Calculated properties

| Crystal | System | Functional | Result |
|---|---|---|---|
| polar o-ZrO$_2$ with 6.25% of the cations replaced by Ge | coherent with the (001) plane of the polar phase at +2% biaxial strain, in its own most stable orientation, one SQS supercell (Zr$_{30}$Ge$_2$O$_{64}$) | r2SCAN+rVV10 | Bader charge of Ge (average) 2.52 e; Bader charge of Zr (average) 2.69 e; Bader charge of O (average) -1.34 e |
| antipolar orthorhombic (Pbca) Hf0.5Zr0.5O2 with Ge on 6.25% of the cation sites | clamped to the polar phase's (111) plane at +3% biaxial strain, in its own lowest orientation, one quasi-random Hf15Zr15Ge2O64 cell | r2SCAN+rVV10 | Bader charge of Ge (average) 2.46 e; Bader charge of Hf (average) 2.73 e; Bader charge of Zr (average) 2.69 e; Bader charge of O (average) -1.35 e |